Calculated properties

Q: What does OFR2 give for Hf1 In6 Rh4 Sc5 [Amm2, #38] (remark: doubtful: it includes the strain energy of another functional's geometry)?
A: The mixing enthalpy with respect to P-62m Hf3Rh2In3 and P-62m Sc3Rh2In3 is -2.688 meV per atom.